compound & space group & case & functional & result \\
\hline
Y$_{3}$InS$_{6}$ & R3 & - & r²SCAN & shear modulus G 26 GPa; Young modulus 71 GPa \\
NiCrO4·H2O & C2/c & - & r2SCAN+U & r2SCAN+U BTE phonon MFP at 50% thermal conductivity accumulation at room temperature 14.3 nm; 4-phonon to total scattering rate ratio τ$_{4ph}$⁻¹/τ$_{tot}$⁻¹ for heat-carrying modes (phonon BTE, r2SCAN+U, 300 K) 29.0 % \\
Li$_{2}$SrAg$_{2}$(1 0 1) & I4/mmm & - & r²SCAN & surface energy σ 0.64 J/m^2 \\
Ta$_{2}$GaSb$_{3}$ & P$\bar{4}$m2 & - & r²SCAN & computed band gap 0.00 eV \\
Rb$_{3}$TeSe$_{2}$(11$\bar{2}$1) & P$\bar{6}$2m & - & r2SCAN+rVV10 & surface energy σ 0.31 J/m^2 \\
Ca$_{2}$PtIrO$_{6}$ & C2/m & - & r²SCAN & E$_{f}$ -1.86 eV atom⁻¹ \\
Ga$_{2}$Si$_{2}$O$_{7}$ & C2/c & - & r²SCAN & density ρ 4.21 g/cc; formation energy ΔE$_{cp}$ relative to the most competing phases 27 meV per atom; energy of cohesion 5.74 eV atom⁻¹ \\
Sr$_{2}$PtZn$_{3}$(2 0 $\bar{3}$) & Cm & - & r²SCAN & surface energy σ 0.79 J/m^2 \\
beta-NaFeO2-type zinc germanium nitride & - & temperature: 300, mass of: Zn, mass: 24.3 & Boltzmann equation in the hybrid HSE06, with Zn's mass set to 24.3 & wave-like tunneling fraction of κ$_{L}$ at room temperature from the HSE06 Boltzmann transport equation with one element's atomic mass altered 0.31 %; 4ph share of the total scattering rate of heat-carrying phonons at room temperature (HSE06 phonon BTE, mass substitution on one element) 2.6 %; 50% heat accumulation mean free path Λ$_{50}$ at room temperature from the Boltzmann transport equation (HSE06, mass substitution on one element) 652.0 nm; HSE06 phonon BTE thermal conductivity in the a direction at room temperature with a modified mass for one atomic species 79.51 W m-1 K-1; lattice thermal conductivity along the b axis at room temperature from the Boltzmann transport equation in HSE06 with the atomic mass of one element changed 81.06 W m-1 K-1; lattice thermal conductivity along the c axis at room temperature (BTE, HSE06) with the atomic mass of one element altered 82.59 W m-1 K-1 \\
Pd$_{3}$Te$_{4}$ & C2/m & - & Eliashberg theory (on r2SCAN's linear response, with PBEsol's spin-orbit correction) & product λ⟨ω²⟩ of EPC constant and mean square phonon frequency in r2SCAN, with any SOC correction 64 meV²; logarithmic average phonon frequency ω$_{log}$ in r2SCAN, including any spin-orbit correction 9.6 meV \\
Ag$_{2}$ZnIn$_{2}$S$_{5}$ & Cm & - & HSE & computed band gap 1.24 eV \\
NbNi$_{5}$Cu$_{2}$ & I4/mmm & - & r²SCAN & E$_{f}$ -0.11 eV atom⁻¹ \\
Sc3S2 & R-3m & - & r2SCAN+rVV10, from the optical spectrum & conduction-electron plasma energy 2.68 eV \\
Ca$_{7}$In$_{3}$N$_{2}$ & Cmmm & - & r²SCAN & B$_{0}$ 48 GPa \\
Ti$_{3}$GeO$_{8}$ & P2/m & - & r²SCAN & ε$_{∞}$ (r2SCAN) 6.14 \\
Ca$_{3}$NiMnO$_{6}$ & R$\bar{3}$c & - & r²SCAN & B$_{0}$ 136 GPa \\